RPBE on rescaled PBEsol geometries run on Co (cobalt) (P63/mmc), free-standing (0001) slab, 2.38 nm thick,, 12-layer slab at 300 K, current in the [1-100] direction (remark: not checked against measurements) finished: ballistic conductance per unit width for a Fermi level shift of -0.2 eV = 32.1 G₀/nm, ballistic conductance per unit width for a Fermi level shift of -0.1 eV = 32.2 G₀/nm, ballistic conductance per unit width for a Fermi level shift of +0.1 eV = 33.9 G₀/nm, ballistic conductance per unit width for a Fermi level shift of +0.2 eV = 36.0 G₀/nm
RPBE on rescaled r2SCAN geometries run on AlOs (Pm-3m), free-standing (100) slab, 0.75 nm thick,, 5-atomic-layer slab, Al termination on both surfaces, 300 K, current ∥ [010] (remark: not checked against measurements) finished: ballistic conductance per unit width for a Fermi level shift of -0.2 eV = 7.42 G₀/nm, ballistic conductance per unit width for a Fermi level shift of -0.1 eV = 6.16 G₀/nm, ballistic conductance per unit width for a Fermi level shift of +0.1 eV = 4.98 G₀/nm, ballistic conductance per unit width for a Fermi level shift of +0.2 eV = 4.37 G₀/nm
r2SCAN run on Al3Cu2 (P-3m1), free-standing (0001) slab, 0.5 nm thick,, 5-atomic-layer slab, both surfaces Al-terminated, unrelaxed spacing of 0.95 Å to the subsurface Cu layer, T = 300 K, transport along [1-100] (remark: not checked against measurements) finished: ballistic conductance per unit width for a Fermi level shift of -0.2 eV = 7.59 G₀/nm, ballistic conductance per unit width for a Fermi level shift of -0.1 eV = 7.61 G₀/nm, ballistic conductance per unit width for a Fermi level shift of +0.1 eV = 6.63 G₀/nm, ballistic conductance per unit width for a Fermi level shift of +0.2 eV = 5.86 G₀/nm
PBEsol + non-self-consistent spin-orbit coupling on rescaled r2SCAN geometries run on HfAl3 (I4/mmm), free-standing (001) slab, 1.99 nm thick,, D0_22, 9-layer slab with Al termination on both sides, T = 300 K, transport along [010] (remark: not checked against measurements) finished: ballistic conductance per unit width G/W = 10.3 G₀/nm, Sharvin conductance per unit area = 0.402 ×10¹⁵ S/m², Sharvin conductance per unit area relative to the bulk value = 0.783, conductivity normalised by its bulk value at the same constant τ = 0.590
r2SCAN run on Al3Zr (zirconium trialuminide) (I4/mmm), free-standing (110) slab, 1.27 nm thick,, D0₂₃ structure, 9 atomic layers, Al-terminated on both faces, 300 K, current along [1-10] (remark: not checked against measurements) finished: ballistic conductance per unit width G/W = 4.03 G₀/nm, Sharvin conductance per unit area = 0.246 ×10¹⁵ S/m², Sharvin conductance per unit area relative to the bulk value = 0.572, conductivity normalised by its bulk value at the same constant τ = 0.327
RPBE on rescaled r2SCAN geometries run on Cu3Al (Pmmn), free-standing 0.84 nm thick (100) film, with the a axis shorter than b, 4 atomic layers, 300 K, current along [001] (remark: not checked against measurements) finished: ballistic conductance per unit width G/W = 9.56 G₀/nm, Sharvin conductance per unit area = 0.865 ×10¹⁵ S/m², Sharvin conductance per unit area relative to the bulk value = 0.924, conductivity normalised by its bulk value at the same constant τ = 0.871
RPBE on rescaled r2SCAN geometries run on RuSi (ruthenium monosilicide) (Pm-3m), free-standing (111) slab, 1.77 nm thick,, 21-atomic-layer slab, Si termination on both surfaces, 300 K, current ∥ [10-1] (remark: not checked against measurements) finished: ballistic conductance per unit width for a Fermi level shift of -0.2 eV = 10.6 G₀/nm, ballistic conductance per unit width for a Fermi level shift of +0.1 eV = 8.53 G₀/nm
RPBE on rescaled r2SCAN geometries run on CoSi (cobalt monosilicide) (P213), free-standing (100) slab, 0.66 nm thick,, 12-atomic-layer slab, both sides Co/Si-terminated and cleaved 0.87 Å above the next Co/Si plane, top side covered by an ordered Cl overlayer (5.2 atoms nm⁻²), at 300 K, current parallel to the less conductive in-plane <100> axis (remark: not checked against measurements; a lower magnetic state may have been missed; functionals differ widely on its moments) finished: ballistic conductance per unit width G/W = 1.79 G₀/nm, Sharvin conductance per unit area = 0.208 ×10¹⁵ S/m², Sharvin conductance per unit area relative to the bulk value = 2.75, conductivity normalised by its bulk value at the same constant τ = 1.96, relative contribution of the majority spin channel to the total ballistic conductance = 73 %
PBEsol on rescaled r2SCAN geometries run on Ir (Fm-3m), free-standing 3.11 nm thick (111) film, 14 atomic layers, with 7.8 F atoms/nm² adsorbed in an ordered layer on the top face, 300 K, current along [10-1] (remark: not checked against measurements) finished: ballistic conductance per unit width for a Fermi level shift of -0.2 eV = 58.8 G₀/nm, ballistic conductance per unit width for a Fermi level shift of -0.1 eV = 58.8 G₀/nm, ballistic conductance per unit width for a Fermi level shift of +0.1 eV = 59.5 G₀/nm, ballistic conductance per unit width for a Fermi level shift of +0.2 eV = 58.5 G₀/nm
RPBE on rescaled r2SCAN geometries run on IrSi (iridium monosilicide) (Pnma), free-standing (001) slab, 3.14 nm thick,, 40-atomic-layer slab, both surfaces Si-terminated, unrelaxed spacing of 0.89 Å to the subsurface Ir layer, T = 300 K, transport along [100] (remark: not checked against measurements) finished: ballistic conductance per unit width for a Fermi level shift of -0.2 eV = 8.55 G₀/nm, ballistic conductance per unit width for a Fermi level shift of -0.1 eV = 6.58 G₀/nm, ballistic conductance per unit width for a Fermi level shift of +0.1 eV = 5.53 G₀/nm, ballistic conductance per unit width for a Fermi level shift of +0.2 eV = 5.43 G₀/nm
r2SCAN run on Au (gold) (Fm-3m), free-standing (111) slab, 0.71 nm thick,, 3-atomic-layer slab, ordered O adsorption on the top side at a coverage of 6.8 × 10¹⁴ atoms/cm², conduction along [10-1] at 300 K (remark: not checked against measurements; partly reconstructed from the ideal cut; the adsorbed layer is unstable against desorbing as molecules) finished: ballistic conductance per unit width G/W = 4.53 G₀/nm, Sharvin conductance per unit area = 0.491 ×10¹⁵ S/m², Sharvin conductance per unit area relative to the bulk value = 0.544, conductivity normalised by its bulk value at the same constant τ = 0.408, ballistic conductance relative to the clean film along the same crystal direction = 0.508
RPBE on rescaled r2SCAN geometries run on Os (osmium) (P63/mmc), free-standing (0001) slab, 0.65 nm thick,, 3-atomic-layer slab, ordered H adsorption on the top side at a coverage of 7.7 × 10¹⁴ atoms/cm², conduction along [1-100] at 300 K (remark: not checked against measurements) finished: ballistic conductance per unit width for a Fermi level shift of -0.2 eV = 10.4 G₀/nm, ballistic conductance per unit width for a Fermi level shift of -0.1 eV = 10.7 G₀/nm, ballistic conductance per unit width for a Fermi level shift of +0.1 eV = 11.3 G₀/nm, ballistic conductance per unit width for a Fermi level shift of +0.2 eV = 11.1 G₀/nm